Computed values

[PBEsol] CoZnSiO4 (#74), neutral missing cobalt atom, 28-atom cell, chemical potentials of the pure elements: defect formation energy = 1.45 eV
[PBE+D3(BJ)] bismuth selenoiodide (#62), neutral selenium interstitial, 24-atom cell, chemical potentials of the pure elements: defect formation energy = 1.48 eV
[LDA] ordered Ge0.1Si0.9 (#8), neutral germanium on the silicon site (site 2 of 9), 30-atom simulation cell, Si-rich chemical potentials (remark: doubtful: it includes the strain energy of another functional's geometry): defect formation energy = -0.10 eV
[PBE] InAlO3 (#155), neutral missing indium atom, 40-atom cell, chemical potentials of the pure elements: defect formation energy = 6.73 eV
[PBEsol] ZrNbC2 (R-3m), neutral Nb vacancy, 28-atom cell, from the pure elements: defect formation energy = 7.04 eV
[PET-OMat-S+D3(BJ) (machine-learned potential)] niobium iron antimonide half-Heusler, neutral missing iron atom, 24-atom cell, chemical potentials of the pure elements: defect formation energy = 2.60 eV
[PBE] ordered Ta0.5Nb0.5Al3 (#12), neutral niobium on the aluminum site (next to 8 Al, 1 Nb and 3 Ta), 24-atom cell, chemical potentials of the pure elements: defect formation energy = 1.60 eV
[PET-OMat-S (machine-learned potential)] ordered Hf0.5Ti0.5C (#166), neutral missing hafnium atom, 28-atom cell, chemical potentials of the pure elements: defect formation energy = 8.60 eV
[PW91] NaLiNb2O6 (#146), neutral lithium interstitial, 40-atom cell, chemical potentials of the pure elements (remark: doubtful: it includes the strain energy of another functional's geometry): defect formation energy = -0.46 eV
[PBEsol] Ba2ScTaO6 (#123), neutral missing oxygen atom (next to 1 Sc and 1 Ta), 30-atom cell, chemical potentials of the pure elements: defect formation energy = 6.15 eV
[PBE] rock-salt BaTe (Fm-3m), neutral Te vacancy, 32-atom cell, Te-rich (remark: doubtful: it includes the strain energy of another functional's geometry): defect formation energy = 4.93 eV
[SevenNet-l3i5 (machine-learned potential)] ScIn3AlN5 (#160), neutral oxygen interstitial, 30-atom cell, chemical potentials of the pure elements: defect formation energy = -0.83 eV
[BLYP] GaAlNP (#156), neutral gallium on the phosphorus site (next to 3 Al and 1 Ga), 32-atom supercell at +0.8% equibiaxial strain parallel to (0001), pure elements as reservoirs (remark: doubtful: it includes the strain energy of another functional's geometry): defect formation energy = 2.57 eV
[rev-vdW-DF2] ordered Sn0.5Ge0.5O (#129), neutral tin on the germanium site, 32-atom cell, chemical potentials of the pure elements: defect formation energy = -0.44 eV
[PBEsol] HfTi3Si8 (C222), neutral Ti vacancy (site 2 of 2), 36-atom cell, from the pure elements: defect formation energy = 4.14 eV
[r2SCAN] PdNiSi2 (#11), neutral palladium interstitial, 32-atom cell, chemical potentials of the pure elements (remark: doubtful: it includes the strain energy of another functional's geometry): defect formation energy = -0.13 eV
[PBEsol] spinel nickel germanate, neutral missing oxygen atom, 28-atom cell, chemical potentials of the pure elements (remark: doubtful): defect formation energy = 3.28 eV
[PBE] Pb4SnS2Se3 (#12), neutral oxygen interstitial, 30-atom cell, chemical potentials of the pure elements: defect formation energy = -0.41 eV
[PBEsol] Mo4SSe3Te4 (P3m1), neutral Te-on-Se antisite (site 2 of 3), 48-atom cell, from the pure elements (remark: doubtful: it includes the strain energy of another functional's geometry): defect formation energy = 0.50 eV
[r2SCAN+D4] Cd3Hg2S4Se (#8), neutral copper interstitial, 30-atom cell, chemical potentials of the pure elements (remark: doubtful: it includes the strain energy of another functional's geometry): defect formation energy = 1.00 eV
[PBE] KTiO3 (#25), neutral hydrogen interstitial, 30-atom cell, chemical potentials of the pure elements: defect formation energy = -2.02 eV
[r2SCAN] TaMoC2 (#187), neutral missing tantalum atom, 36-atom cell, chemical potentials of the pure elements: defect formation energy = 4.55 eV
[PBEsol] LaScNb2O8 (#82), neutral copper interstitial, 24-atom cell, chemical potentials of the pure elements (remark: doubtful: it includes the strain energy of another functional's geometry): defect formation energy = 3.91 eV
[rSCAN] InGaAlAs3 (#1), neutral indium on the gallium site (site 2 of 2), 24-atom cell, chemical potentials of the pure elements (remark: doubtful: it includes the strain energy of another functional's geometry): defect formation energy = 0.06 eV